{"compound": "amorphous In-Ga-Zn oxide (In:Ga:Zn = 2:1:3)", "system": "O atom (bonded to 1 In and 3 Zn at 1.85 to 2.25 Å), defect-free, quenched sample 5", "method": "r2SCAN with semicore states", "remark": "such values missed their lab check; a learned potential made the glass", "quadrupole coupling C_Q of ¹⁷O [MHz]": 3.45}
{"compound": "amorphous Ga-Zn oxide (Ga:Zn = 1:1)", "system": "O atom (bonded to 2 Ga and 1 Zn; 3.37 Å from the defect) at interstitial H (charge +1; as a hydroxyl; nearest metals Zn at 2.3 Å, Ga at 2.6 Å, Ga at 2.6 Å, Zn at 2.6 Å and Zn at 2.7 Å)", "method": "DFT-r2SCAN", "remark": "such values missed their lab check; a learned potential made the glass", "quadrupole coupling C_Q of ¹⁷O [MHz]": 4.49, "field-gradient asymmetry η": 0.61}
{"compound": "amorphous In-Zn oxide (In:Zn = 2:1)", "system": "O atom (bonded to 4 In at 2.20 to 2.33 Å), defect-free, quenched sample 6", "method": "LAK on r2SCAN geometries", "remark": "such values missed their lab check; a learned potential made the glass", "quadrupole coupling C_Q of ¹⁷O [MHz]": 1.68}
{"compound": "a-In–Ga–Zn–O with cation ratio In:Ga:Zn = 4:1:1", "system": "O atom (bonded to 2 In and 2 Ga; 3.20 Å from the defect) at an O vacancy holding two H (charge +2; as one H on metal and a hydroxyl; the missing O was bonded to 4 In; nearest metals In at 2.1 Å, In at 2.3 Å, In at 2.5 Å, In at 2.6 Å and Ga at 3.3 Å)", "method": "LAK on r2SCAN geometries", "remark": "such values missed their lab check; a learned potential made the glass", "quadrupole coupling C_Q of ¹⁷O [MHz]": 4.28}
{"compound": "amorphous In-Ga oxide (In:Ga = 1:1)", "system": "O atom (bonded to 2 In and 1 Ga; 2.82 Å from the defect) at two interstitial H from a split H2 (charge 0; as one H on metal and a hydroxyl; the metals nearest to either H are In at 1.8 Å, Ga at 2.3 Å, In at 2.7 Å, In at 2.7 Å and In at 2.8 Å)", "method": "LAK on r2SCAN geometries", "remark": "such values missed their lab check; a learned potential made the glass", "quadrupole coupling C_Q of ¹⁷O [MHz]": 5.24}
{"compound": "a-In–Ga–Zn–O with cation ratio In:Ga:Zn = 1:1:2", "system": "O atom (bonded to 2 Ga and 1 Zn; 3.14 Å from the defect) at an O vacancy holding one H (charge -1; as H on metal; the missing O was bonded to 2 Ga and 1 Zn; nearest metals Ga at 1.5 Å, Ga at 1.7 Å, Zn at 2.1 Å, Zn at 3.2 Å and Zn at 3.4 Å)", "method": "DFT-r2SCAN", "remark": "such values missed their lab check; a learned potential made the glass; metals trap two of the electrons, and in HSE06 such forms are almost never as stable as charge +1", "quadrupole coupling C_Q of ¹⁷O [MHz]": 5.01, "field-gradient asymmetry η": 0.62}
{"compound": "a-In–Ga–Zn–O with cation ratio In:Ga:Zn = 1:4:1", "system": "O atom (bonded to 3 Ga; 1.97 Å from the defect) at interstitial H (charge +1; as a hydroxyl; nearest metals Ga at 2.5 Å, Ga at 2.6 Å, Ga at 2.6 Å, Ga at 3.1 Å and Ga at 3.2 Å)", "method": "LAK on r2SCAN geometries", "remark": "such values missed their lab check; a learned potential made the glass", "quadrupole coupling C_Q of ¹⁷O [MHz]": 4.65}
{"compound": "amorphous Ga-Zn oxide (Ga:Zn = 2:1)", "system": "O atom (bonded to 3 Ga; 3.63 Å from the defect) at interstitial H (charge +1; as a hydroxyl; nearest metals Ga at 2.4 Å, Ga at 2.6 Å, Zn at 2.6 Å, Ga at 2.6 Å and Zn at 3.2 Å)", "method": "LAK on r2SCAN geometries", "remark": "such values missed their lab check; a learned potential made the glass; the sign means little, as η is near 1", "quadrupole coupling C_Q of ¹⁷O [MHz]": -4.32}